GGA-PBEsol gives a 2D slab of BiSb3Ta4Se16 an E_mix (reference: SbTaSe4 and BiTaSe4 sheets of the same type) of 0.522 meV/atom.